Calculated properties

[DFT (PBE)] SnSi2O6 in C2: volume per atom = 15 Å3/atom
[DFT (PBEsol)] Ag2Sb8O21 in C2/m: volume per atom = 12 Å3/atom
[PET-MAD-S 1.6 (machine-learned potential)] YSc3Al3N7 in R3m, +1.2% biaxial strain in the (0001) plane: energy difference ΔE with respect to the unstrained lattice = 4.699 meV/atom, mean in-plane stress (negative in compression) = 5.896 GPa
[PET-MAD-S 1.6 (machine-learned potential)] intermetallic Au3In in P-3m1 (remark: doubtful: it relaxed to a cell whose proportions differ from the given one's by over 8%): heat of formation = 0.0 eV atom⁻¹